In substituting for Zn (next to 4 Al, 4 Ta and 4 Zn) in Ta2Zn3Al3 (space group Pmmm) (1 in 12) was studied in TM (remark: doubtful: it includes the strain energy of another functional's geometry), where its substitution energy E_sub equals 0.98 eV. A cadmium dopant on a manganese site (CdMn) in CrMn2Si (space group Fm-3m, cubic) (1 of 16 replaced) was studied in TM (remark: doubtful: it includes the strain energy of another functional's geometry), where its substitution energy E_sub equals 3.77 eV. Within MACE-MPA-0+D3(BJ) (machine-learned potential), a calcium dopant on a sodium site (CaNa) in NaAg3HfS4 (space group P-43m, cubic) (1 of 4 replaced) is found to have a substitution energy E_sub of -1.29 eV. Within PET-OMAD-S (machine-learned potential), a titanium dopant on a scandium site (TiSc) (next to 4 Ag and 6 Ga) in Sc2AgGa2 (space group C2/m, monoclinic) (1 of 12 replaced) is found to have a substitution energy E_sub of 0.79 eV.